First-principles data

HfZr3Nb8 in R3m / r2SCAN / states at Fermi level with spin-orbit coupling 1.80 per eV per atom / cohesive energy with spin-orbit coupling 6.08 eV/atom
Ba2LaTaO6 in P21/c / r2SCAN / hole mass (at 10° from the normal to the ab plane) 2.6 m_e / hole mass (at 10° from a) 2.8 m_e / hole mass (along b) 5.1 m_e
ordered Ba1.5Sr0.5Pt in C2/m / r2SCAN+rVV10 / elastic constant (C11) 21.1 GPa / elastic constant (C12) 13.8 GPa / elastic constant (C13) 14.3 GPa / elastic constant (C22) 37.4 GPa / elastic constant (C23) 11.1 GPa / elastic constant (C33) 25.6 GPa
LaIrP in I4_1md / r2SCAN / reflectance (450 nm) 44 % / reflectance (550 nm) 47 % / reflectance (633 nm) 46 % / reflectance (650 nm) 45 %
RaSi(PO4)2 in C2/m / HSE06 / calculated band gap 7.03 eV
KScMo2O8 in P-3m1 / r2SCAN / bulk over shear modulus 1.81 / longitudinal sound speed 4.44 km/s / transverse sound speed 2.50 km/s / mean sound speed 2.78 km/s / Debye temperature 320 K / minimum lattice thermal conductivity 0.78 W/(m K)
C5H11N2O5P in P-1 / r2SCAN+rVV10 shifted to the HSE06 gap / onset of direct absorption at 1 per μm 4.64 eV / calculated onset above band gap 0.10 eV / onset of direct absorption at 10 per μm 4.89 eV / direct absorption at 589 nm 0.00 per μm / efficiency of an ideal solar cell 0.5 μm thick by direct absorption 0.0 %
Ba3MoO6 in R-3 / r2SCAN / mean Bader basin volume (Ba) 25.8 Å³ / mean Bader basin volume (Mo) 8.6 Å³ / mean Bader basin volume (O) 16.3 Å³
MnPt4Cu4 in I4/mmm / r2SCAN / nearest neighbours (Mn–Pt) 2.58 Å / nearest neighbours (Pt–Cu) 2.64 Å
C4H7NO2S in P2_12_12_1 / r2SCAN+rVV10 / nearest neighbours (H–N) 1.03 Å / nearest neighbours (C–H) 1.09 Å / nearest neighbours (C–O) 1.25 Å / nearest neighbours (C–S) 1.80 Å
ReTe2 in P-1 / r2SCAN+rVV10 / shear modulus 30.2 GPa / Young's modulus 73.7 GPa / Poisson ratio 0.22 / density 9.47 g/cm³ / hydrostatic bulk modulus 31.0 GPa / universal anisotropy index 5.6 [measured: ReTe2 (orthorhombic, Pbca): density = 9.712 g/cm³ (X-ray density)]
MnWMoO6 in Pc / r2SCAN+U / mean spins with what they induce (Mn) 5 μB / mean spins with what they induce (Mo) 2 μB
Ba2In6Sn in P-3m1 / r2SCAN / calculated band gap with spin-orbit coupling 0.00 eV
Mg3ZrAu4 in P4/mmm / r2SCAN / bulk modulus 101 GPa
RbPuSnBr6 in P1 / r2SCAN+rVV10 shifted to the HSE06 gap / refractive index at long wavelengths 1.89 / electronic permittivity 3.57 / refractive index at 589 nm 1.93 / birefringence at long wavelengths 0.087 / birefringence at 589 nm 0.098 / Abbe number 30
Ca4GaP in P4/mmm / r2SCAN / wavelength (dip in reflectance) 540 nm / reflectance (dip in reflectance) 29 %